DFT results

- a single W adatom on TiN(111), with a full layer of NH in the places of the next N: r2SCAN+rVV10 (remark: this method missed its lab check on metal adatoms; the adatom is metastable, as it's lower once it enters or rearranges the surface; it has partly or wholly broken a bond of the surface; an idealized termination) adatom adsorption energy, E_ads = E(slab+atom) − E(slab) − E(atom) -5.710 eV
- titanium-doped 4H-SiC (P6_3mc) containing 3.0×10²¹ cm⁻³ of substitutional Ti_Si (6.25% of that sublattice), periodically repeated neutral dopants, k site coordinated by 4 C, r2SCAN lattice constants of the pristine host, site symmetry 3m, no SOC: TASK on r2SCAN geometries (remark: not checked against measurements; another form is close in energy, and other methods may prefer it) doping-induced valence band edge shift (aligned at the host cores) -0.144 eV, spectral weight PKm(k) of the valence band edge state 86 %, atom-projected weight of Ti at the valence band edge EV 0.9 %, EC(doped) − EC(undoped) with the host cores aligned -0.071 eV, spectral weight retained by the conduction band edge 77 %, fraction of the conduction band edge state on titanium 29 %
- the gas-phase abstraction SiH2I2 + SiCl3 → SiH2I + SiCl3I: PBE0-D3(BJ)//ωB97X-D3(BJ) (remark: the same calculation in ωB97M-V missed its lab check on activation energies; the saddle lies below the separated products) ΔH‡ (298 K, doublet path, vs. separated reactants) -0.9 kJ/mol
- substitutional K on the Ta site in amorphous Ta50N32O18, mean across local environments, one per site: RPBE on r2SCAN geometries (remark: not checked against measurements; a learned potential made the glass) substitution energy relative to bulk K and bulk Ta 3.42 eV
- amorphous GaZnO_x (Ga/Zn = 1/2), O atom (bonded to 1 Ga and 2 Zn; 3.16 Å from the defect) at interstitial H (charge -1; as a hydroxyl; nearest metals Ga at 2.4 Å, Zn at 2.5 Å, Zn at 2.5 Å, Zn at 2.7 Å and Zn at 2.7 Å): HSE06 on r2SCAN geometries (remark: such values missed their lab check; a learned potential made the glass; metals trap two of the electrons, and in HSE06 such forms are almost never as stable as charge +1; includes a lasting rearrangement of the glass) C_Q(¹⁷O) 5.12 MHz
- OH-terminated α-cristobalite SiO2(101) with 4.9 single Si-OH groups per nm², band of the O-H stretch of hydrogen-bonded OH bonded to Si (the higher in wavenumber of 2 such; one mode per cell) at the reacting site after the step Ru(chd)(CO)3 → Ru(chd)(CO)2* + CO (chd = 1,3-cyclohexadiene), simulation cell of 1.6 nm²: rev-vdW-DF2 (remark: not checked against measurements; the product may have lower forms) integrated IR absorption intensity per cell, polarised along the surface normal 68 km/mol
- Ag in Fm-3m, S on Ag's site at the coherent twin boundary on (111), relative to its site in the bulk: r2SCAN (VASP) (remark: not checked against measurements) relative energy of the site with local hexagonal stacking at a distance of 0.0 Å from the middle of the fault -0.024 eV, E_site at d = 2.4 Å from the fault center (cubic layer) -0.024 eV, E_site at d = 4.8 Å from the fault center (cubic layer) -0.001 eV
- Mo impurity in the coherent twin boundary (Σ3 [1-10](111) symmetric tilt) of FCC Ir, with 1.3 solute atoms per square nanometre: RPBE (remark: the same calculation in r2SCAN missed its lab check) strongest-binding-site segregation energy, relative to the most stable site in bulk Ir (negative if bound) -0.07 eV
- MoP in P-6m2, Na migration by the vacancy mechanism, on Mo's site, paired with a vacancy of Mo: PBEsol on r2SCAN geometries (remark: not checked against measurements; a structure wasn't relaxed in its final electronic state) Eb(solute–vacancy), with Eb > 0 for attraction 0.19 eV
- C in Fd-3m, interstitial Cu, charge -2, 1 unpaired electron, no free-carrier scattering, 1e20 defects/cm³: PBEsol (partly with r2SCAN force constants) + T-matrix and Boltzmann transport (remark: the same calculation in r2SCAN missed its lab check on dopants that give free carriers; leaves out scattering by the defect's spin or reorientation; from a small supercell, whose images affect the defect strongly) average inverse relaxation time for phonon-defect scattering at 4 THz (force-constant change ΔK only) 2.5 ns⁻¹, average inverse relaxation time for phonon-defect scattering at 6 THz (force-constant change ΔK only) 18 ns⁻¹, average inverse relaxation time for phonon-defect scattering at 8 THz (force-constant change ΔK only) 100 ns⁻¹, average inverse relaxation time for phonon-defect scattering at 12 THz (force-constant change ΔK only) 200 ns⁻¹, average inverse relaxation time for phonon-defect scattering at 16 THz (force-constant change ΔK only) 230 ns⁻¹, average inverse relaxation time for phonon-defect scattering at 24 THz (force-constant change ΔK only) 180 ns⁻¹
- hydroxylated hexagonal La2O3(0001) surface with 10.0 OH/nm², band of the antisymmetric C-H stretch of CH3 bonded to Si (6 modes per cell) at the reacting site after the step O-H* + SiMe3(NMe2) → O-SiMe3* + HNMe2, simulation cell of 1.2 nm²: r2SCAN+rVV10 (remark: such values missed their lab check in r2SCAN+rVV10; one of several forms of this termination; the product may have lower forms) lowest harmonic normal-mode frequency within the band 3063 1/cm, harmonic vibrational frequency of the band's highest mode 3091 1/cm, harmonic infrared absorption frequency for surface-normal polarisation 3086 1/cm, band position (harmonic, electric vector parallel to the surface) 3074 1/cm
- amorphous InGaO_x (In/Ga = 1/5), O atom (bonded to 3 Ga at 1.86 to 1.99 Å), no defects, quench #3: LAK on r2SCAN geometries (remark: such values missed their lab check; a learned potential made the glass) C_Q(¹⁷O) 5.08 MHz